Computed values

[HSE06 ΔSCF on r2SCAN+rVV10 geometries] (101) face of alpha-cristobalite (SiO2) bearing 4.9 silicon-bonded CH3 groups per square nanometer, C atom (in C4F6; bonded to F and 2 C, and to Si of the surface) of reacted hexafluorobutadiene (turned into C5H3F6 (with CH3 from the slab, on Si)), areal coverage of 0.61 per square nanometer (remark: its lab check passed, but had no case like this; other products may be lower): C 1s binding energy (referenced to the vacuum level of the adsorbate-free surface, calibrated to one measured line) = 292.51 eV
[r2SCAN ΔSCF on r2SCAN+rVV10 geometries] Ru(0001)-p(2×2)-O (θ = 1/4, hcp sites), C atom (in C8H13Pt; bonded to H, 2 C and Pt; one of 4 alike) of the adsorbed product of the step Pt(MeCp)Me3 → Pt(MeCp)Me2* + Me*, areal coverage of 0.99 per square nanometer (remark: its lab check passed, but had no case like this; the product may have lower forms): BE(C 1s) relative to the Fermi edge with single-line experimental calibration = 284.41 eV